{"formula": "adsorbed Al(CH3)3 on RhAl(110) (mixed Al/Rh termination, Cl precoverage 5.9 nm⁻²)", "case": "slab area 1.01 × 10⁻¹⁴ cm² per cell", "xc": "rev-vdW-DF2", "remark": "the layer rearranges into a higher form than its reference, and a lower one may exist", "Bader net charge Q_ads [e]": 0.28, "work-function difference between the surface with and without the adsorbate [eV]": -0.47, "harmonic ν_max of the adsorbate [1/cm]": 3039}
{"formula": "Ta(CH3)3Cl2 on Al-terminated Al3Ta(110) with 5.0 preadsorbed C2H5 per nm²", "case": "slab area 1.4 × 10⁻¹⁴ cm² per cell", "xc": "rev-vdW-DF2", "Bader net charge Q_ads [e]": 0.00, "work-function difference between the surface with and without the adsorbate [eV]": 0.01, "harmonic ν_max of the adsorbate [1/cm]": 3036}
{"formula": "Cu(P(CH3)3)(acac) adsorbed on Al-terminated θ-CuAl2(001) precovered with 21.9 Cu per nm²", "case": "1.83 nm² cell, acac: acetylacetonate", "xc": "rev-vdW-DF2", "remark": "the surface itself rearranges; a bond is so stretched that an adsorbate may be little more than its pieces; the layer rearranges into a lower form than its reference; an adsorbed state may be short-lived; it may split as it lands; the layer is metastable", "Bader net charge Q_ads [e]": -0.29, "work-function difference between the surface with and without the adsorbate [eV]": -1.00, "harmonic ν_max of the adsorbate [1/cm]": 3053}
{"formula": "Mo(CO)6* on Si-terminated tetragonal MoSi2(112) with Cl* preadsorbed at 6.1 nm⁻²", "case": "slab area 1.65 × 10⁻¹⁴ cm² per cell", "xc": "rev-vdW-DF2", "remark": "the surface itself rearranges; the search may have missed a lower arrangement of the layer; may include a further rebuilding of the surface", "Bader net charge Q_ads [e]": -0.04, "work-function difference between the surface with and without the adsorbate [eV]": -0.03, "harmonic ν_max of the adsorbate [1/cm]": 2099}
{"formula": "SiMe2(NMe2)2 adsorbed on bare monoclinic HfO2(001)", "case": "adsorbed as the whole molecule, 0.95 per square nanometre", "xc": "r²SCAN+rVV10", "remark": "the surface is metastable, as it has a lower form; a bond of the surface opens", "sum of the net atomic Bader charges over the adsorbate [e]": 0.09, "shift in the local vacuum level above the surface upon adsorption [eV]": -1.15}
{"formula": "HI* on PF3-precovered Rh(111), 3.0 PF3 nm⁻²", "case": "slab area 1.01 × 10⁻¹⁴ cm² per cell", "xc": "rev-vdW-DF2", "Bader net charge Q_ads [e]": 0.29, "work-function difference between the surface with and without the adsorbate [eV]": -0.49, "harmonic ν_max of the adsorbate [1/cm]": 1854}
{"formula": "Me-amd adsorbed on Al/Ru-terminated RuAl(110)", "case": "Me-amd: N,N'-dimethylacetamidinate", "xc": "rev-vdW-DF2", "Bader net charge Q_ads [e]": -0.40, "adsorption-induced work function change at a coverage of one adsorbate per 1.01 nm² [eV]": -1.11, "harmonic ν_max of the adsorbate [1/cm]": 3068}
{"formula": "Si3H8 on the Si-terminated (111) surface of NiSi2 precovered with 15.6 Ni/nm²", "case": "slab area 1.15 × 10⁻¹⁴ cm² per cell", "xc": "rev-vdW-DF2", "remark": "an adsorbate has partly split; it may split as it lands", "Bader net charge Q_ads [e]": 0.19, "work-function difference between the surface with and without the adsorbate [eV]": 0.08, "harmonic ν_max of the adsorbate [1/cm]": 2091}
{"formula": "Al(N(CH3)2)3 adsorbed on Al/Ni-terminated NiAl(110) precovered with 1.2 iPr-dad per nm²", "case": "1.64 nm² cell, iPr-dad: 1,4-diisopropyl-1,4-diazabutadiene", "xc": "rev-vdW-DF2", "Bader net charge Q_ads [e]": -0.39, "work-function difference between the surface with and without the adsorbate [eV]": -0.22, "harmonic ν_max of the adsorbate [1/cm]": 3062}
{"formula": "H adatom on Si-terminated RhSi(011) (MnP type, b < a < c setting) with 6.3 Cl nm⁻² preadsorbed", "case": "slab area 1.58 × 10⁻¹⁴ cm² per cell", "xc": "rev-vdW-DF2", "Bader net charge Q_ads [e]": -0.04, "work-function difference between the surface with and without the adsorbate [eV]": -0.01, "harmonic ν_max of the adsorbate [1/cm]": 1955}
{"formula": "adsorbed Si3H8 on CoSi(100) (mixed Co/Si termination, PF3 precoverage 4.3 nm⁻²)", "case": "slab area 1.17 × 10⁻¹⁴ cm² per cell", "xc": "rev-vdW-DF2", "Bader net charge Q_ads [e]": 0.11, "work-function difference between the surface with and without the adsorbate [eV]": -0.23, "harmonic ν_max of the adsorbate [1/cm]": 2198}
{"formula": "PH3 on clean TaC(100)", "case": "adsorbed as the whole molecule, 0.78 per square nanometre", "xc": "r²SCAN+rVV10", "sum of the net atomic Bader charges over the adsorbate [e]": 0.02, "ΔΦ_ads [eV]": -0.41}